Relaxed structures from a DFT study of the Mo vacancy on Si-terminated C11b MoSi2(112)

They can include metastable forms and reference structures, such as a clean host or a free molecule. Learned potentials proposed many of the starting structures, and made any amorphous part.

A slab (Mo31Si80), relaxed in r2SCAN with the first 48 atoms held:
111
Lattice="9.0347 -9.056 0 9.0347 9.056 0 0 0 24" pbc="T T F"
Si 7.899 -6.792 6.5
Si 3.382 -2.264 6.5
Si 7.899 -2.264 6.5
Si 12.416 -2.264 6.5
Si 3.382 2.264 6.5
Si 7.899 2.264 6.5
Si 12.416 2.264 6.5
Si 7.899 6.792 6.5
Si 6.745 -4.528 7.168
Si 11.262 -4.528 7.168
Si 2.228 0 7.168
Si 6.745 0 7.168
Si 11.262 0 7.168
Si 15.78 0 7.168
Si 6.745 4.528 7.168
Si 11.262 4.528 7.168
Mo 10.148 -6.792 7.814
Mo 5.631 -2.264 7.814
Mo 10.148 -2.264 7.814
Mo 14.665 -2.264 7.814
Mo 5.631 2.264 7.814
Mo 10.148 2.264 7.814
Mo 14.665 2.264 7.814
Mo 10.148 6.792 7.814
Si 4.516 -4.528 8.459
Si 9.034 -4.528 8.459
Si -0.001 0 8.459
Si 4.516 0 8.459
Si 9.034 0 8.459
Si 13.551 0 8.459
Si 4.516 4.528 8.459
Si 9.034 4.528 8.459
Si 7.88 -6.792 9.128
Si 3.362 -2.264 9.128
Si 7.88 -2.264 9.128
Si 12.397 -2.264 9.128
Si 3.362 2.264 9.128
Si 7.88 2.264 9.128
Si 12.397 2.264 9.128
Si 7.88 6.792 9.128
Mo 6.765 -4.528 9.773
Mo 11.283 -4.528 9.773
Mo 2.248 0 9.773
Mo 6.765 0 9.773
Mo 11.283 0 9.773
Mo 15.8 0 9.773
Mo 6.765 4.528 9.773
Mo 11.283 4.528 9.773
Si 10.157 -6.784 10.403
Si 5.638 -2.267 10.409
Si 10.134 -2.266 10.397
Si 14.672 -2.26 10.378
Si 5.643 2.257 10.416
Si 10.15 2.263 10.405
Si 14.663 2.271 10.375
Si 10.144 6.788 10.43
Si 9.021 -4.512 11.092
Si 13.522 -4.544 11.086
Si 4.516 0.002 11.079
Si 9.02 -0.011 11.093
Si 13.539 0.005 11.099
Si 18.023 -0.008 11.081
Si 9.019 4.523 11.091
Si 13.527 4.542 11.086
Mo 7.909 -6.784 11.722
Mo 3.364 -2.256 11.717
Mo 7.878 -2.259 11.743
Mo 12.387 -2.272 11.707
Mo 7.901 2.247 11.722
Mo 3.374 2.256 11.717
Mo 12.423 2.267 11.767
Mo 7.877 6.808 11.807
Si 6.748 -4.536 12.326
Si 11.275 -4.535 12.332
Si 2.295 -0.007 12.273
Si 6.743 0 12.32
Si 11.279 0.001 12.333
Si 15.853 0.091 12.335
Si 6.747 4.422 12.337
Si 11.264 4.567 12.331
Si 14.522 -2.29 12.94
Si 14.694 2.259 13.019
Si 10.156 -6.784 13.121
Si 10.142 2.239 13.13
Si 5.652 -2.262 13.181
Si 10.154 -2.278 13.203
Si 10.123 6.764 13.169
Si 5.676 2.298 13.286
Mo 8.989 -4.538 13.631
Mo 13.494 -4.512 13.625
Mo 4.47 -0.008 13.605
Mo 8.998 -0.001 13.637
Mo 13.515 -0.033 13.621
Mo 9.019 4.472 13.611
Mo 13.508 4.533 13.615
Si 7.926 -6.824 14.349
Si 3.4 -2.252 14.278
Si 12.379 -2.291 14.309
Si 7.915 -2.213 14.324
Si 3.375 2.206 14.293
Si 7.945 2.309 14.342
Si 15.87 -0.994 14.441
Si 12.493 2.199 14.425
Si 6.942 5.589 14.473
Si 1.9 -0.091 14.594
Si 11.173 4.2 14.739
Si 11.2 -4.6 14.778
Si 6.707 -4.315 14.782
Si 11.209 -0.149 14.774
Si 6.652 0.272 14.755
Si 14.688 2.606 15.466

A slab (Mo31Si80), relaxed in r2SCAN with the first 48 atoms held:
111
Lattice="9.0347 -9.056 0 9.0347 9.056 0 0 0 24" pbc="T T F"
Si 7.899 -6.792 6.5
Si 3.382 -2.264 6.5
Si 7.899 -2.264 6.5
Si 12.416 -2.264 6.5
Si 3.382 2.264 6.5
Si 7.899 2.264 6.5
Si 12.416 2.264 6.5
Si 7.899 6.792 6.5
Si 6.745 -4.528 7.168
Si 11.262 -4.528 7.168
Si 2.228 0 7.168
Si 6.745 0 7.168
Si 11.262 0 7.168
Si 15.78 0 7.168
Si 6.745 4.528 7.168
Si 11.262 4.528 7.168
Mo 10.148 -6.792 7.814
Mo 5.631 -2.264 7.814
Mo 10.148 -2.264 7.814
Mo 14.665 -2.264 7.814
Mo 5.631 2.264 7.814
Mo 10.148 2.264 7.814
Mo 14.665 2.264 7.814
Mo 10.148 6.792 7.814
Si 4.516 -4.528 8.459
Si 9.034 -4.528 8.459
Si -0.001 0 8.459
Si 4.516 0 8.459
Si 9.034 0 8.459
Si 13.551 0 8.459
Si 4.516 4.528 8.459
Si 9.034 4.528 8.459
Si 7.88 -6.792 9.128
Si 3.362 -2.264 9.128
Si 7.88 -2.264 9.128
Si 12.397 -2.264 9.128
Si 3.362 2.264 9.128
Si 7.88 2.264 9.128
Si 12.397 2.264 9.128
Si 7.88 6.792 9.128
Mo 6.765 -4.528 9.773
Mo 11.283 -4.528 9.773
Mo 2.248 0 9.773
Mo 6.765 0 9.773
Mo 11.283 0 9.773
Mo 15.8 0 9.773
Mo 6.765 4.528 9.773
Mo 11.283 4.528 9.773
Si 10.133 -6.806 10.399
Si 5.636 -2.262 10.4
Si 14.66 -2.254 10.387
Si 10.151 -2.246 10.406
Si 5.622 2.271 10.413
Si 10.156 2.263 10.414
Si 14.675 2.253 10.415
Si 10.145 6.78 10.399
Si 9.001 -4.558 10.968
Si 18.011 -0.023 11.041
Si 13.535 -4.518 11.085
Si 4.494 0.018 11.091
Si 9.01 0.023 11.098
Si 13.555 0.001 11.095
Si 9.012 4.509 11.085
Si 13.544 4.528 11.096
Mo 7.904 -6.865 11.698
Mo 3.381 -2.267 11.741
Mo 7.886 -2.238 11.746
Mo 12.402 -2.245 11.73
Mo 3.326 2.295 11.738
Mo 7.868 2.263 11.749
Mo 12.436 2.262 11.745
Mo 7.88 6.763 11.709
Si 2.286 0.007 12.248
Si 6.717 0 12.34
Si 11.278 0.033 12.307
Si 6.725 4.534 12.324
Si 11.291 4.504 12.324
Si 6.75 -4.482 12.355
Si 11.345 -4.473 12.36
Si 15.836 -0.032 12.399
Si 5.616 -2.24 13.117
Si 14.641 -2.249 13.07
Si 10.102 6.791 13.105
Si 14.706 2.204 13.19
Si 5.607 2.282 13.15
Si 10.172 2.276 13.202
Si 9.947 -6.388 13.251
Si 10.303 -2.075 13.323
Si 9.044 -4.029 13.391
Mo 13.544 -4.501 13.649
Mo 13.51 -0.007 13.638
Mo 8.97 4.52 13.63
Mo 4.518 -4.513 13.651
Mo 4.382 0.032 13.658
Mo 8.959 0.042 13.655
Si 8.307 -8.004 14.139
Si 3.381 -2.229 14.347
Si 7.915 2.298 14.334
Si 12.428 2.313 14.327
Si 3.365 2.381 14.325
Si 7.869 6.699 14.288
Mo 7.522 -5.622 14.371
Si 12.445 -2.294 14.4
Si 7.803 -2.041 14.397
Si 1.416 -0.225 14.363
Si 11.204 4.727 14.743
Si 11.221 0.12 14.773
Si 6.566 0.328 14.795
Si 6.676 4.409 14.78
Si 15.602 -0.414 14.955
Si 6.224 -3.662 15.247

A slab (Mo31Si80), relaxed in r2SCAN with the first 48 atoms held:
111
Lattice="9.0347 -9.056 0 9.0347 9.056 0 0 0 24" pbc="T T F"
Si 7.899 -6.792 6.5
Si 3.382 -2.264 6.5
Si 7.899 -2.264 6.5
Si 12.416 -2.264 6.5
Si 3.382 2.264 6.5
Si 7.899 2.264 6.5
Si 12.416 2.264 6.5
Si 7.899 6.792 6.5
Si 6.745 -4.528 7.168
Si 11.262 -4.528 7.168
Si 2.228 0 7.168
Si 6.745 0 7.168
Si 11.262 0 7.168
Si 15.78 0 7.168
Si 6.745 4.528 7.168
Si 11.262 4.528 7.168
Mo 10.148 -6.792 7.814
Mo 5.631 -2.264 7.814
Mo 10.148 -2.264 7.814
Mo 14.665 -2.264 7.814
Mo 5.631 2.264 7.814
Mo 10.148 2.264 7.814
Mo 14.665 2.264 7.814
Mo 10.148 6.792 7.814
Si 4.516 -4.528 8.459
Si 9.034 -4.528 8.459
Si -0.001 0 8.459
Si 4.516 0 8.459
Si 9.034 0 8.459
Si 13.551 0 8.459
Si 4.516 4.528 8.459
Si 9.034 4.528 8.459
Si 7.88 -6.792 9.128
Si 3.362 -2.264 9.128
Si 7.88 -2.264 9.128
Si 12.397 -2.264 9.128
Si 3.362 2.264 9.128
Si 7.88 2.264 9.128
Si 12.397 2.264 9.128
Si 7.88 6.792 9.128
Mo 6.765 -4.528 9.773
Mo 11.283 -4.528 9.773
Mo 2.248 0 9.773
Mo 6.765 0 9.773
Mo 11.283 0 9.773
Mo 15.8 0 9.773
Mo 6.765 4.528 9.773
Mo 11.283 4.528 9.773
Si 10.151 -6.797 10.409
Si 5.639 -2.271 10.41
Si 10.15 -2.274 10.41
Si 14.659 -2.267 10.4
Si 5.628 2.264 10.401
Si 10.146 2.262 10.402
Si 14.67 2.258 10.415
Si 10.144 6.793 10.396
Si 9.015 -4.534 11.095
Si 13.547 -4.53 11.109
Si 4.489 -0.002 11.092
Si 9.016 -0.011 11.094
Si 13.524 0.006 11.085
Si 18.05 0.008 11.088
Si 9.002 4.528 11.09
Si 13.539 4.527 11.082
Mo 7.891 -6.794 11.739
Mo 3.374 -2.267 11.716
Mo 7.892 -2.273 11.739
Mo 12.411 -2.259 11.735
Mo 3.376 2.259 11.74
Mo 7.895 2.258 11.726
Mo 12.396 2.272 11.737
Mo 7.891 6.816 11.706
Si 6.744 -4.548 12.324
Si 11.27 -4.538 12.318
Si 2.219 -0.041 12.332
Si 6.742 -0.04 12.299
Si 11.258 -0.008 12.316
Si 15.774 -0.006 12.322
Si 6.812 4.531 12.314
Si 11.314 4.532 12.328
Si 14.652 -2.23 13.141
Si 10.121 2.244 13.148
Si 5.644 2.294 13.113
Si 10.124 6.77 13.094
Si 10.158 -6.777 13.172
Si 5.67 -2.245 13.196
Si 10.162 -2.248 13.194
Si 14.672 2.274 13.196
Mo 8.992 -4.532 13.643
Mo 13.524 -4.523 13.645
Mo 4.459 0.003 13.643
Mo 8.974 0 13.642
Mo 13.494 0.004 13.627
Mo 18.006 -0.018 13.645
Mo 13.511 4.524 13.615
Si 7.923 -6.736 14.315
Si 3.457 -2.249 14.287
Si 7.931 -2.209 14.334
Si 12.428 -2.199 14.32
Si 3.428 2.346 14.325
Si 12.379 2.358 14.329
Si 8.012 2.489 14.342
Si 7.859 6.812 14.286
Si 11.206 -4.259 14.749
Si 6.674 0.421 14.676
Si 6.802 4.662 14.707
Si 10.995 4.877 14.721
Si 6.651 -4.231 14.765
Si 11.203 0.221 14.757
Si 15.694 0.289 14.768
Si 2.124 0.389 14.758

A slab (Mo31Si80), relaxed in r2SCAN with the first 48 atoms held:
111
Lattice="9.0347 -9.056 0 9.0347 9.056 0 0 0 24" pbc="T T F"
Si 7.899 -6.792 6.5
Si 3.382 -2.264 6.5
Si 7.899 -2.264 6.5
Si 12.416 -2.264 6.5
Si 3.382 2.264 6.5
Si 7.899 2.264 6.5
Si 12.416 2.264 6.5
Si 7.899 6.792 6.5
Si 6.745 -4.528 7.168
Si 11.262 -4.528 7.168
Si 2.228 0 7.168
Si 6.745 0 7.168
Si 11.262 0 7.168
Si 15.78 0 7.168
Si 6.745 4.528 7.168
Si 11.262 4.528 7.168
Mo 10.148 -6.792 7.814
Mo 5.631 -2.264 7.814
Mo 10.148 -2.264 7.814
Mo 14.665 -2.264 7.814
Mo 5.631 2.264 7.814
Mo 10.148 2.264 7.814
Mo 14.665 2.264 7.814
Mo 10.148 6.792 7.814
Si 4.516 -4.528 8.459
Si 9.034 -4.528 8.459
Si -0.001 0 8.459
Si 4.516 0 8.459
Si 9.034 0 8.459
Si 13.551 0 8.459
Si 4.516 4.528 8.459
Si 9.034 4.528 8.459
Si 7.88 -6.792 9.128
Si 3.362 -2.264 9.128
Si 7.88 -2.264 9.128
Si 12.397 -2.264 9.128
Si 3.362 2.264 9.128
Si 7.88 2.264 9.128
Si 12.397 2.264 9.128
Si 7.88 6.792 9.128
Mo 6.765 -4.528 9.773
Mo 11.283 -4.528 9.773
Mo 2.248 0 9.773
Mo 6.765 0 9.773
Mo 11.283 0 9.773
Mo 15.8 0 9.773
Mo 6.765 4.528 9.773
Mo 11.283 4.528 9.773
Si 10.145 -6.801 10.425
Si 5.635 -2.256 10.353
Si 10.154 -2.253 10.401
Si 14.662 -2.272 10.385
Si 5.624 2.269 10.419
Si 10.151 2.264 10.396
Si 14.656 2.259 10.384
Si 10.127 6.783 10.385
Si 9.017 -4.557 11.011
Si 13.526 -4.531 11.116
Si 4.489 0.036 11.101
Si 9.031 0.012 11.091
Si 13.525 0.009 11.072
Si 18.036 0 11.083
Si 9.031 4.511 11.078
Si 13.542 4.529 11.088
Mo 7.852 -6.853 11.648
Mo 3.373 -2.243 11.749
Mo 7.895 -2.248 11.729
Mo 12.386 -2.249 11.717
Mo 7.883 2.251 11.727
Mo 12.424 2.29 11.723
Mo 7.878 6.771 11.73
Mo 3.324 2.255 11.845
Si 2.216 -0.093 12.276
Si 15.787 -0.068 12.293
Si 6.755 0 12.327
Si 11.289 0.051 12.319
Si 6.754 4.466 12.319
Si 11.278 4.547 12.343
Si 6.77 -4.475 12.366
Si 11.364 -4.521 12.473
Si 5.625 -2.242 12.905
Si 14.573 -2.134 13.007
Si 14.632 2.305 13.031
Si 5.706 2.299 13.126
Si 9.739 -6.46 13.198
Si 10.208 2.28 13.201
Si 10.083 6.783 13.217
Si 10.307 -2.106 13.28
Si 9.04 -4.049 13.506
Mo 13.625 -4.43 13.632
Mo 9.025 0.04 13.629
Mo 13.507 0.056 13.595
Mo 9.04 4.485 13.585
Mo 4.518 -4.438 13.698
Mo 4.533 -0.017 13.677
Si 8.094 7.676 14.174
Si 3.25 -2.265 14.313
Si 7.833 -2.055 14.321
Si 2.12 1.025 14.292
Si 12.446 2.285 14.316
Si 8.008 2.377 14.349
Mo 7.438 -5.715 14.368
Si 12.484 -2.271 14.391
Si 15.986 0.855 14.47
Si 6.928 5.572 14.481
Si 3.856 2.511 14.575
Si 11.274 -0.066 14.791
Si 6.737 0.462 14.768
Si 11.199 4.387 14.789
Si 5.535 -2.012 15.28
Si 6.072 -4.277 15.734

A slab (Mo31Si80), relaxed in r2SCAN with the first 48 atoms held:
111
Lattice="9.0347 -9.056 0 9.0347 9.056 0 0 0 24" pbc="T T F"
Si 7.899 -6.792 6.5
Si 3.382 -2.264 6.5
Si 7.899 -2.264 6.5
Si 12.416 -2.264 6.5
Si 3.382 2.264 6.5
Si 7.899 2.264 6.5
Si 12.416 2.264 6.5
Si 7.899 6.792 6.5
Si 6.745 -4.528 7.168
Si 11.262 -4.528 7.168
Si 2.228 0 7.168
Si 6.745 0 7.168
Si 11.262 0 7.168
Si 15.78 0 7.168
Si 6.745 4.528 7.168
Si 11.262 4.528 7.168
Mo 10.148 -6.792 7.814
Mo 5.631 -2.264 7.814
Mo 10.148 -2.264 7.814
Mo 14.665 -2.264 7.814
Mo 5.631 2.264 7.814
Mo 10.148 2.264 7.814
Mo 14.665 2.264 7.814
Mo 10.148 6.792 7.814
Si 4.516 -4.528 8.459
Si 9.034 -4.528 8.459
Si -0.001 0 8.459
Si 4.516 0 8.459
Si 9.034 0 8.459
Si 13.551 0 8.459
Si 4.516 4.528 8.459
Si 9.034 4.528 8.459
Si 7.88 -6.792 9.128
Si 3.362 -2.264 9.128
Si 7.88 -2.264 9.128
Si 12.397 -2.264 9.128
Si 3.362 2.264 9.128
Si 7.88 2.264 9.128
Si 12.397 2.264 9.128
Si 7.88 6.792 9.128
Mo 6.765 -4.528 9.773
Mo 11.283 -4.528 9.773
Mo 2.248 0 9.773
Mo 6.765 0 9.773
Mo 11.283 0 9.773
Mo 15.8 0 9.773
Mo 6.765 4.528 9.773
Mo 11.283 4.528 9.773
Si 10.139 -6.792 10.418
Si 5.638 -2.261 10.368
Si 10.154 -2.259 10.397
Si 14.664 -2.272 10.393
Si 5.63 2.263 10.412
Si 10.137 2.257 10.388
Si 14.664 2.261 10.363
Si 10.131 6.777 10.381
Si 9.025 -4.507 11.085
Si 13.52 -4.534 11.111
Si 4.505 0.012 11.105
Si 9.021 0.003 11.085
Si 13.535 0.003 11.079
Si 18.036 -0.001 11.112
Si 9.033 4.509 11.085
Si 13.531 4.525 11.089
Mo 12.412 -2.25 11.728
Mo 7.895 -2.243 11.701
Mo 7.881 2.25 11.726
Mo 12.389 2.272 11.701
Mo 7.888 6.774 11.708
Mo 7.862 -6.792 11.786
Mo 3.383 -2.263 11.751
Mo 3.336 2.243 11.842
Si 6.771 -4.432 12.334
Si 2.233 -0.111 12.265
Si 15.842 -0.088 12.312
Si 6.757 -0.011 12.328
Si 11.271 0.013 12.316
Si 6.753 4.479 12.294
Si 11.285 4.513 12.344
Si 11.278 -4.531 12.354
Si 14.527 2.305 12.934
Si 5.655 -2.261 12.983
Si 10.003 -6.644 13.098
Si 14.646 -2.161 13.069
Si 10.122 6.746 13.126
Si 10.187 -2.209 13.161
Si 5.737 2.28 13.178
Si 10.172 2.273 13.221
Mo 4.513 -4.514 13.65
Mo 9.024 -4.418 13.618
Mo 9 -0.004 13.63
Mo 13.499 0.058 13.597
Mo 9.007 4.507 13.601
Mo 13.548 -4.447 13.653
Mo 4.536 -0.028 13.655
Si 7.915 -2.251 14.313
Si 12.479 -2.144 14.323
Si 7.943 2.329 14.339
Si 12.387 2.331 14.307
Si 8.137 7.26 14.307
Si 7.01 -5.654 14.449
Si 3.36 -2.245 14.352
Si 2.112 0.839 14.393
Si 15.852 0.939 14.444
Si 3.788 2.428 14.486
Si 6.789 5.254 14.585
Si 11.175 -4.118 14.768
Si 11.22 0.131 14.765
Si 6.754 0.178 14.792
Si 11.203 4.662 14.799
Si 5.63 -2.271 15.372

A slab (Mo31Si80), relaxed in r2SCAN with the first 48 atoms held:
111
Lattice="9.0347 -9.056 0 9.0347 9.056 0 0 0 24" pbc="T T F"
Si 7.899 -6.792 6.5
Si 3.382 -2.264 6.5
Si 7.899 -2.264 6.5
Si 12.416 -2.264 6.5
Si 3.382 2.264 6.5
Si 7.899 2.264 6.5
Si 12.416 2.264 6.5
Si 7.899 6.792 6.5
Si 6.745 -4.528 7.168
Si 11.262 -4.528 7.168
Si 2.228 0 7.168
Si 6.745 0 7.168
Si 11.262 0 7.168
Si 15.78 0 7.168
Si 6.745 4.528 7.168
Si 11.262 4.528 7.168
Mo 10.148 -6.792 7.814
Mo 5.631 -2.264 7.814
Mo 10.148 -2.264 7.814
Mo 14.665 -2.264 7.814
Mo 5.631 2.264 7.814
Mo 10.148 2.264 7.814
Mo 14.665 2.264 7.814
Mo 10.148 6.792 7.814
Si 4.516 -4.528 8.459
Si 9.034 -4.528 8.459
Si -0.001 0 8.459
Si 4.516 0 8.459
Si 9.034 0 8.459
Si 13.551 0 8.459
Si 4.516 4.528 8.459
Si 9.034 4.528 8.459
Si 7.88 -6.792 9.128
Si 3.362 -2.264 9.128
Si 7.88 -2.264 9.128
Si 12.397 -2.264 9.128
Si 3.362 2.264 9.128
Si 7.88 2.264 9.128
Si 12.397 2.264 9.128
Si 7.88 6.792 9.128
Mo 6.765 -4.528 9.773
Mo 11.283 -4.528 9.773
Mo 2.248 0 9.773
Mo 6.765 0 9.773
Mo 11.283 0 9.773
Mo 15.8 0 9.773
Mo 6.765 4.528 9.773
Mo 11.283 4.528 9.773
Si 10.152 -6.794 10.408
Si 5.638 -2.26 10.417
Si 10.147 -2.261 10.41
Si 14.658 -2.266 10.394
Si 5.633 2.25 10.421
Si 10.149 2.259 10.41
Si 14.659 2.267 10.405
Si 10.149 6.798 10.373
Si 9.011 -4.52 11.091
Si 13.525 -4.542 11.095
Si 4.485 -0.001 11.096
Si 9.01 -0.005 11.092
Si 13.547 0.006 11.105
Si 18.064 0.002 11.127
Si 9.015 4.508 11.082
Si 13.524 4.542 11.089
Mo 7.884 -6.776 11.722
Mo 3.37 -2.269 11.713
Mo 7.889 -2.257 11.733
Mo 12.414 -2.268 11.728
Mo 3.373 2.269 11.722
Mo 7.889 2.251 11.727
Mo 12.405 2.27 11.748
Mo 7.901 6.786 11.76
Si 6.735 -4.523 12.319
Si 11.25 -4.509 12.313
Si 6.728 -0.01 12.317
Si 11.265 0.009 12.312
Si 15.836 -0.012 12.302
Si 6.738 4.459 12.302
Si 11.262 4.551 12.305
Si 2.269 0.008 12.451
Si 10.145 6.786 12.979
Si 10.14 -6.816 13.117
Si 14.63 -2.246 13.088
Si 5.648 -2.261 13.179
Si 10.162 -2.279 13.207
Si 5.625 2.273 13.234
Si 10.154 2.253 13.192
Si 14.656 2.299 13.159
Mo 8.969 -4.521 13.637
Mo 13.496 -4.523 13.643
Mo 4.509 -0.025 13.626
Mo 8.989 0.01 13.639
Mo 13.532 -0.003 13.638
Mo 8.985 4.517 13.607
Mo 13.483 4.55 13.636
Si 7.94 -6.785 14.308
Si 12.426 -2.313 14.317
Si 3.343 -2.179 14.321
Si 7.915 -2.203 14.307
Si 3.317 2.07 14.346
Si 12.425 2.198 14.327
Si 7.909 2.328 14.31
Si 8.039 7.039 14.388
Si 11.193 -4.88 14.722
Si 11.208 -0.232 14.738
Si 15.819 0.191 14.702
Si 11.205 4.3 14.732
Si 6.691 4.955 14.664
Si 6.656 -4.267 14.753
Si 6.67 0.266 14.759
Si 10.151 6.454 15.422

A slab (Mo59Si150), relaxed in r2SCAN with the first 90 atoms held:
209
Lattice="13.5521 13.584 0 -13.5521 9.056 0 0 0 24" pbc="T T F"
Si -1.136 2.264 6.5
Si -5.653 6.792 6.5
Si -1.136 6.792 6.5
Si 3.382 6.792 6.5
Si -10.17 11.32 6.5
Si -5.653 11.32 6.5
Si -1.136 11.32 6.5
Si 3.382 11.32 6.5
Si 7.899 11.32 6.5
Si -5.653 15.848 6.5
Si -1.136 15.848 6.5
Si 3.382 15.848 6.5
Si 7.899 15.848 6.5
Si -1.136 20.376 6.5
Si 3.382 20.376 6.5
Si -2.29 4.528 7.168
Si 2.228 4.528 7.168
Si -11.325 9.056 7.168
Si -6.807 9.056 7.168
Si -2.29 9.056 7.168
Si 2.228 9.056 7.168
Si 6.745 9.056 7.168
Si -6.807 13.584 7.168
Si -2.29 13.584 7.168
Si 2.228 13.584 7.168
Si 6.745 13.584 7.168
Si 11.262 13.584 7.168
Si -2.29 18.112 7.168
Si 2.228 18.112 7.168
Si 6.745 18.112 7.168
Mo 1.113 2.264 7.814
Mo -7.921 6.792 7.814
Mo -3.404 6.792 7.814
Mo 1.113 6.792 7.814
Mo 5.631 6.792 7.814
Mo -7.921 11.32 7.814
Mo -3.404 11.32 7.814
Mo 1.113 11.32 7.814
Mo 5.631 11.32 7.814
Mo 10.148 11.32 7.814
Mo -3.404 15.848 7.814
Mo 1.113 15.848 7.814
Mo 5.631 15.848 7.814
Mo 10.148 15.848 7.814
Mo 1.113 20.376 7.814
Si -0.001 0 8.459
Si -4.518 4.528 8.459
Si -0.001 4.528 8.459
Si 4.516 4.528 8.459
Si -9.036 9.056 8.459
Si -4.518 9.056 8.459
Si -0.001 9.056 8.459
Si 4.516 9.056 8.459
Si 9.034 9.056 8.459
Si -4.518 13.584 8.459
Si -0.001 13.584 8.459
Si 4.516 13.584 8.459
Si 9.034 13.584 8.459
Si -0.001 18.112 8.459
Si 4.516 18.112 8.459
Si -1.155 2.264 9.128
Si -5.672 6.792 9.128
Si -1.155 6.792 9.128
Si 3.362 6.792 9.128
Si -10.19 11.32 9.128
Si -5.672 11.32 9.128
Si -1.155 11.32 9.128
Si 3.362 11.32 9.128
Si 7.88 11.32 9.128
Si -5.672 15.848 9.128
Si -1.155 15.848 9.128
Si 3.362 15.848 9.128
Si 7.88 15.848 9.128
Si -1.155 20.376 9.128
Si 3.362 20.376 9.128
Mo -2.269 4.528 9.773
Mo 2.248 4.528 9.773
Mo -11.304 9.056 9.773
Mo -6.787 9.056 9.773
Mo -2.269 9.056 9.773
Mo 2.248 9.056 9.773
Mo 6.765 9.056 9.773
Mo -6.787 13.584 9.773
Mo -2.269 13.584 9.773
Mo 2.248 13.584 9.773
Mo 6.765 13.584 9.773
Mo 11.283 13.584 9.773
Mo -2.269 18.112 9.773
Mo 2.248 18.112 9.773
Mo 6.765 18.112 9.773
Si 1.114 2.271 10.422
Si -7.923 6.787 10.372
Si -3.397 6.783 10.419
Si 1.117 6.787 10.419
Si 5.635 6.789 10.419
Si -7.919 11.323 10.415
Si -3.404 11.313 10.421
Si 1.116 11.312 10.416
Si 5.636 11.311 10.417
Si 10.147 11.316 10.411
Si -3.402 15.843 10.414
Si 1.11 15.847 10.4
Si 10.153 15.847 10.425
Si 5.636 15.852 10.41
Si 1.106 20.378 10.393
Si -4.552 4.527 11.094
Si -0.031 4.53 11.095
Si 4.493 4.535 11.088
Si -4.545 9.044 11.092
Si -9.056 9.078 11.081
Si -0.027 9.052 11.092
Si 4.494 9.051 11.092
Si 9.013 9.054 11.094
Si -4.543 13.58 11.095
Si -0.028 13.579 11.093
Si 4.497 13.575 11.092
Si 9.011 13.589 11.091
Si 13.525 13.593 11.094
Si 0 18.11 11.105
Si 4.519 18.109 11.145
Mo -1.147 2.267 11.74
Mo -10.172 6.811 11.749
Mo -5.666 6.794 11.714
Mo -1.147 6.797 11.734
Mo 3.373 6.794 11.734
Mo -10.182 11.338 11.718
Mo -1.148 11.319 11.735
Mo 3.373 11.311 11.735
Mo 7.893 11.317 11.735
Mo -5.659 15.847 11.739
Mo -1.138 15.847 11.735
Mo 3.372 15.834 11.72
Mo 7.893 15.837 11.73
Mo -1.14 20.38 11.728
Mo -5.671 11.316 11.751
Si -2.308 4.514 12.319
Si 2.214 4.516 12.308
Si -6.813 9.037 12.303
Si -2.3 9.044 12.315
Si 2.22 9.038 12.312
Si 6.741 9.041 12.315
Si -11.333 9.127 12.302
Si 2.223 13.546 12.297
Si -6.814 13.57 12.312
Si -2.296 13.565 12.316
Si 6.741 13.563 12.308
Si 11.254 13.572 12.312
Si -2.283 18.1 12.311
Si 2.302 18.123 12.318
Si -6.77 4.524 12.449
Si -7.931 6.8 12.975
Si 1.129 15.857 13.125
Si 5.606 15.875 13.128
Si 1.092 20.373 13.086
Si -3.414 2.283 13.199
Si -3.391 6.817 13.178
Si 1.128 6.804 13.213
Si 5.634 6.809 13.201
Si -7.932 11.336 13.213
Si -3.398 11.323 13.217
Si 1.124 11.331 13.199
Si 5.639 11.339 13.198
Si 10.163 11.343 13.201
Si -3.386 15.867 13.197
Si 1.142 2.275 13.27
Mo -4.53 4.539 13.625
Mo -0.057 4.54 13.641
Mo 4.464 4.53 13.633
Mo -4.59 9.028 13.643
Mo -9.091 9.076 13.608
Mo -0.059 9.063 13.642
Mo 4.463 9.055 13.642
Mo 8.986 9.055 13.642
Mo -4.566 13.585 13.645
Mo -0.048 13.591 13.646
Mo 4.451 13.579 13.64
Mo 8.98 13.581 13.638
Mo 13.5 13.579 13.638
Mo -0.023 18.117 13.645
Si -1.109 2.34 14.311
Si -5.693 6.709 14.322
Si 3.378 6.836 14.316
Si -1.119 6.86 14.308
Si -10.194 11.319 14.313
Si -5.657 11.385 14.325
Si -1.135 11.375 14.315
Si 3.392 11.378 14.319
Si 7.91 11.392 14.318
Si -5.639 15.912 14.319
Si -1.108 15.922 14.319
Si 3.49 15.997 14.325
Si -1.106 20.434 14.311
Si 7.84 16.04 14.352
Si 3.51 20.173 14.374
Si 2.165 4.702 14.741
Si -11.378 8.711 14.68
Si -6.876 9.286 14.73
Si 2.145 9.33 14.744
Si 6.665 9.36 14.745
Si -6.891 13.874 14.74
Si -2.367 13.883 14.749
Si 2.169 13.87 14.696
Si 11.179 13.911 14.741
Si 6.677 13.967 14.708
Si 2.235 18.053 14.733
Si -2.356 18.401 14.739
Si -2.377 4.842 14.759
Si -2.391 9.299 14.758
Si -7.922 7.124 15.417
